Simulation summary

* Sn4SeS7 (P3m1), free-standing 2D crystal, 1 layer: optB86b-vdW (remark: doubtful) electron affinity (EA) 5.3 eV
* SnPb3S2Se2, free-standing 2D crystal: PBE (remark: doubtful) electron affinity (EA) 3.0 eV